Computed values

monoclinic In$_{6}$S$_{7}$ (space group P2$_{1}$/m, monoclinic), (101) surface by r2SCAN+rVV10 => surface energy σ 0.45 J/m^2
triclinic Bi$_{6}$Y$_{17}$LuO$_{36}$ (space group P1, triclinic) by r2SCANh => calculated bandgap 3.77 eV
tetragonal GaZn$_{2}$AgSe$_{4}$ (space group I$\bar{4}$2m, tetragonal) by DFT-r2SCAN => average volume per atom 23.8 Å^3/atom
Gd6Ni12Ga4H (space group Im-3m) by DFT-r2SCAN => enthalpy of formation -0.51 eV per atom
orthorhombic Nb$_{2}$ZrSiC (space group Cmcm, orthorhombic) by DFT-r2SCAN => average volume per atom 15.2 Å^3/atom
cubic TiFe$_{2}$Si (space group Fm$\bar{3}$m, cubic) by RPA on RPBE's orbitals, for r2SCAN's lowest face => γ$_{RPA}$ 2.91 J/m^2
orthorhombic Au$_{3}$Sr$_{2}$Si (space group Pmm2, orthorhombic), element: Si, hole: whole by r2SCAN, with a whole hole => Si K-edge E$_{0}$ (first inflection, FCH) 1838.5 eV, Si K-edge first-peak energy with a full core hole 1839.2 eV, σ$_{abs}$ at the first Si K-edge XAS peak (FCH) 0.09 Mb, position of the most intense feature in the silicon K-edge spectrum calculated with a full 1s hole 1845.1 eV
ZnHfN2 (space group P3m1) by G₀W₀@r2SCAN (with r2SCAN's spin-orbit coupling added) => calculated smallest direct gap from G0W0 with spin-orbit coupling 3.67 eV, calculated energy difference between the lowest direct and fundamental quasiparticle gaps (G₀W₀ including spin–orbit coupling) 0.35 eV
rhombohedral CdHgTe$_{2}$ (space group R3m, rhombohedral), interstitial C atom (C$_{i}$) by r2SCAN+rVV10 (remark: with the framework broken) => binding energy of a single interstitial C atom -4.97 eV
cubic Ni$_{16}$Mg$_{6}$Si$_{7}$ (space group Fm$\bar{3}$m, cubic), (331) surface, ISPIN = 1 by DFT-r2SCAN => surface energy σ 1.97 J/m^2
ZnO, substitutional Ag impurity at the Zn site (Ag$_{Zn}$) by the study of a defect in DD-RSH-CAM (with r2SCAN's lattice and size correction) => depth of the defect donor level below the conduction band edge (DD-RSH-CAM functional) 2.67 eV, acceptor charge transition level (CTL) of the defect above E$_{V}$ in DD-RSH-CAM 2.04 eV, DD-RSH-CAM depth of the defect's deepest level from the nearer band edge 1.88 eV
MgAs2 (space group I4122) by DFT-HSE06 => calculated minimum direct band gap 1.49 eV